First-principles data

At the DFT (LDA) level, a 2D slab of indium(II) sulfide (double layer, 180° relative rotation, S facing a hollow of the other layer) shows an electron affinity χ of 5.10 eV.